{"formula": "hexagonal HfZrN2", "sg": "P-6m2", "case": "-1.5% biaxial strain in the (0001) plane", "xc": "DFT-PBE", "lattice strain perpendicular to the (0001) planes [%]": 0.697}
{"formula": "hexagonal TaN", "sg": "P-62m", "case": "+2% biaxial strain in the (0001) plane", "xc": "DFT-PBEsol", "lattice strain perpendicular to the (0001) planes [%]": -0.870}
{"formula": "rhombohedral CrTiCN", "sg": "R3m", "case": "+1% biaxial strain in the (0001) plane", "xc": "DFT-PBEsol", "remark": "not the ground state", "lattice strain perpendicular to the (0001) planes [%]": -0.687}
{"formula": "hexagonal WMo3Se8", "sg": "P-6m2", "case": "+1.5% biaxial strain in the (0001) plane", "xc": "rev-vdW-DF2", "lattice strain perpendicular to the (0001) planes [%]": -0.684}
{"formula": "NiAs-type CrTe", "case": "+2% biaxial strain in the (0001) plane", "xc": "DFT-PBE", "remark": "not the ground state", "lattice strain perpendicular to the (0001) planes [%]": -2.458}
{"formula": "Hf2Ta2NbC5", "sg": "R-3m", "case": "-2% biaxial strain in the (0001) plane", "xc": "DFT-PBEsol", "lattice strain perpendicular to the (0001) planes [%]": 1.324}
{"formula": "hexagonal LaCl3", "sg": "P63/m", "case": "-1.6% biaxial strain in the (0001) plane", "xc": "DFT-PBEsol", "lattice strain perpendicular to the (0001) planes [%]": 1.378}
{"formula": "In2Ga2P3As", "sg": "R3m", "case": "-1.5% biaxial strain in the (0001) plane", "xc": "DFT-PBEsol", "lattice strain perpendicular to the (0001) planes [%]": 0.836}
{"formula": "CoZnO2", "sg": "P3m1", "case": "+1.5% biaxial strain in the (0001) plane", "xc": "DFT-PBE", "remark": "not the ground state", "lattice strain perpendicular to the (0001) planes [%]": -1.347}
{"formula": "alpha-Ge3N4", "case": "+1.5% biaxial strain in the (0001) plane", "xc": "DFT (LDA)", "lattice strain perpendicular to the (0001) planes [%]": -0.983}
{"formula": "hexagonal NiCu", "sg": "P-6m2", "case": "-2% biaxial strain in the (0001) plane", "xc": "DFT-PBEsol", "remark": "doubtful", "lattice strain perpendicular to the (0001) planes [%]": 1.325}
{"formula": "MgZn4O5", "sg": "R-3m", "case": "-0.5% biaxial strain in the (0001) plane", "xc": "DFT-r2SCAN", "lattice strain perpendicular to the (0001) planes [%]": 0.358}
{"formula": "GeBi2Sb2Te7", "sg": "P-3m1", "case": "+1% biaxial strain in the (0001) plane", "xc": "rev-vdW-DF2", "lattice strain perpendicular to the (0001) planes [%]": -1.096}
{"formula": "trigonal BaCd2P2", "sg": "P-3m1", "case": "-1.6% biaxial strain in the (0001) plane", "xc": "DFT-PBE", "lattice strain perpendicular to the (0001) planes [%]": 1.033}
{"formula": "wurtzite ZnS", "case": "-2% biaxial strain in the (0001) plane", "xc": "DFT-PBE", "lattice strain perpendicular to the (0001) planes [%]": 1.175}
{"formula": "rhombohedral Ba2LaTaO6", "sg": "R-3", "case": "+1.5% biaxial strain in the (0001) plane", "xc": "DFT-PBE", "lattice strain perpendicular to the (0001) planes [%]": -1.356}
{"formula": "Ru3PtRh2", "sg": "P3m1", "case": "-2% biaxial strain in the (0001) plane", "xc": "DFT (LDA)", "lattice strain perpendicular to the (0001) planes [%]": 1.466}
{"formula": "trigonal SiC", "sg": "P3m1", "case": "+0.75% biaxial strain in the (0001) plane", "xc": "DFT-PBE", "lattice strain perpendicular to the (0001) planes [%]": -0.139}
{"formula": "trigonal W4Se7Te", "sg": "P3m1", "case": "-3% biaxial strain in the (0001) plane", "xc": "PBE+D3(BJ)", "lattice strain perpendicular to the (0001) planes [%]": 1.230}
{"formula": "trigonal TiSnSe4", "sg": "P3m1", "case": "+2% biaxial strain in the (0001) plane", "xc": "PBE+D3(BJ)", "lattice strain perpendicular to the (0001) planes [%]": -2.314}
{"formula": "hexagonal CaIn2", "sg": "P63/mmc", "case": "-1.2% biaxial strain in the (0001) plane", "xc": "DFT-r2SCAN", "lattice strain perpendicular to the (0001) planes [%]": 0.580}
{"formula": "ScIn3B3", "sg": "R3m", "case": "+3% biaxial strain in the (0001) plane", "xc": "DFT-PBEsol", "lattice strain perpendicular to the (0001) planes [%]": -2.402}
{"formula": "trigonal SnReS2Se2", "sg": "P3m1", "case": "-1% biaxial strain in the (0001) plane", "xc": "r2SCAN+D3(BJ)", "lattice strain perpendicular to the (0001) planes [%]": 0.447}
{"formula": "hexagonal SiP2O7", "sg": "P63/m", "case": "-1% biaxial strain in the (0001) plane", "xc": "DFT-PBEsol", "lattice strain perpendicular to the (0001) planes [%]": 0.287}
{"formula": "rhombohedral Cd2AsCl", "sg": "R3m", "case": "-1.2% biaxial strain in the (0001) plane", "xc": "DFT-PBEsol", "lattice strain perpendicular to the (0001) planes [%]": 1.161}
{"formula": "Al5GaP6", "sg": "P31m", "case": "-0.8% biaxial strain in the (0001) plane", "xc": "DFT-PBE", "lattice strain perpendicular to the (0001) planes [%]": 0.378}
{"formula": "trigonal Zn6S5Se", "sg": "P3m1", "case": "-2% biaxial strain in the (0001) plane", "xc": "DFT-PBEsol", "lattice strain perpendicular to the (0001) planes [%]": 1.370}
{"formula": "nevskite (BiSe)", "case": "+1% biaxial strain in the (0001) plane", "xc": "PBE+D3(BJ)", "lattice strain perpendicular to the (0001) planes [%]": -1.181}
{"formula": "trigonal W2Se3Te", "sg": "P3m1", "case": "+1% biaxial strain in the (0001) plane", "xc": "rev-vdW-DF2", "lattice strain perpendicular to the (0001) planes [%]": -0.467}
{"formula": "hexagonal FeNbS4", "sg": "P-6m2", "case": "+3% biaxial strain in the (0001) plane", "xc": "rev-vdW-DF2", "lattice strain perpendicular to the (0001) planes [%]": -1.428}
{"formula": "δ-MoN", "sg": "P63mc", "case": "+0.75% biaxial strain in the (0001) plane", "xc": "DFT (LDA)", "lattice strain perpendicular to the (0001) planes [%]": -0.459}
{"formula": "Cd3Hg3S5Se", "sg": "P3m1", "case": "-1% biaxial strain in the (0001) plane", "xc": "DFT-r2SCAN", "lattice strain perpendicular to the (0001) planes [%]": 0.935}